Simulation summary

| formula | symmetry | system | theory | remark | result | measured |
|---|---|---|---|---|---|---|
| trigonal Ce2GdO3 | P-3m1, trigonal | - | SevenNet-0 (machine-learned potential) | - | softest optical mode frequency at q = 0 (negative if unstable) 89.53 1/cm | - |
| graphite (C) | P6_3/mmc, hexagonal | +1% biaxial strain in the (0001) plane | r²SCAN+rVV10 | - | energy difference ΔE with respect to the unstrained lattice 6.873 meV/atom; ⟨σ_∥⟩ (tension positive) 12.34 GPa | - |
| Sr3NAs | Pnma | - | PBEsol | - | enthalpy of formation -0.96 eV per atom | - |
| GaB4P5 | Cm | +2.4% shear strain between [001] and [010] | PBE | - | effective mass of electrons 0.33 m0 | - |
| tetragonal LiInO2 | P4/mmm, tetragonal | - | SevenNet-l3i5 (machine-learned potential) | - | average volume per atom 10.6 Å3/atom | - |
| orthorhombic W2MoN3 | Imm2, orthorhombic | -1.2% biaxial strain in the (001) plane | PBEsol | - | average volume per atom 9.9 Å3/atom | - |
| tetragonal La2CoAlO6 | P4/mmm, tetragonal | - | WC | doubtful: it includes the strain energy of another functional's geometry | enthalpy of formation -2.84 eV per atom | - |
| tetragonal Pb2ZrTiO6 | P4/mmm, tetragonal | on the lattice of Ba2ZrTiO6 | r2SCAN | - | computed bandgap energy 1.90 eV | - |
| monoclinic MgZn3O4 | Cm, monoclinic | +1.2% biaxial strain in the (100) plane | rigid-ion Morse (force field) | - | average volume per atom 11.8 Å3/atom | - |
| Al2SeS | Cm | - | HSE06@PBE | - | computed direct band gap 2.368 eV | - |
| monoclinic WMoS2Te2 | Cm, monoclinic | +1.5% biaxial strain in the (100) plane | r²SCAN+D3(BJ) | - | average volume per atom 22.6 Å3/atom | - |
| rhombohedral Co3In2S2 | R-3m, rhombohedral | +2.25% shear strain between [0001] and [11-20] | BLYP | - | density of states N(E) averaged over approximately E_F ± 0.2 eV 0.888 states/eV per atom; energy difference ΔE with respect to the unstrained lattice 0.935 meV/atom; shear stress 0.773 GPa | - |
| tetragonal CoNi2Si6 | I4/mmm, tetragonal | +6.75% shear strain between [001] and [100] | r²SCAN+rVV10 | - | computed bandgap energy 0.00 eV | - |
| BaSrZr2O6 | Amm2 | -0.5% uniaxial strain along [001] | LDA | - | effective mass of electrons 0.49 m0 | - |
| Sn3Si3N8 | Pm | +2.4% biaxial strain in the (010) plane | HSE06@PBE | - | computed bandgap energy 2.40 eV | - |
| hexagonal AgSi3 | P6_3/mmc, hexagonal | - | MACE-MPA-0 (machine-learned potential) | - | average volume per atom 16.3 Å3/atom | - |
| tetragonal PbSnZr2O6 | P4/mmm, tetragonal | - | PBEsol | - | average volume per atom 14.2 Å3/atom | - |
| hexagonal TaNbC2 | P-6, hexagonal | - | PET-MAD-S 1.6 (machine-learned potential) | - | bulk modulus B_0 261 GPa | - |
| cubic AuCdSb | F-43m, cubic | - | PBEsol | - | ρ 10.20 g/cm³; nearest-neighbor distance averaged over all atoms 2.836 Å; unit-cell parameter a 6.549 Å; Au-site bond length averaged over the 8 nearest neighbours 2.836 Å | a = 6.253 Å (cubic) |
| tetragonal HfZrCN | P4/mmm, tetragonal | at 1.5 GPa | PBEsol | - | average volume per atom 12.0 Å3/atom | - |
| orthorhombic Ti2NbVSi4 | Pmmm, orthorhombic | +3% biaxial strain in the (001) plane | PET-MAD-S 1.6 (machine-learned potential) | - | average volume per atom 14.8 Å3/atom | - |
| GeBi2Te4 | - | sheet, +2% uniaxial strain along a shortest lattice vector | WC | doubtful | ionization potential 4.67 eV | - |
| tetragonal Y2O3 | P-42_1c, tetragonal | +2.4% biaxial strain in the (110) plane, other dimensions held | TPSS | doubtful | m_h* (harmonic average over directions) 3.486 m0 | - |
| MoWTe4 | - | sheet | r²SCAN+rVV10 | - | ionization potential 4.95 eV | - |